NaRuO3 (space group Pnma) / r²SCAN+rVV10 / maximum local moment m_max 1.29 Bohr magnetons / saturation magnetic polarisation Js 0.00 T / min(E_non-FM) − EFM -152 meV per magnetic atom